First-principles data

According to rev-vdW-DF2, the band of the N-H stretch of NH bonded to C and two Co (one mode per cell) at the reacting site after the step aniline → NHPh* + H* (aniline dissociates at a bond to H) on Co(0001) (clean) (0.8 nm² cell) (remark: the product may have lower forms) has an average length of the stretching bonds of 1.032 Å.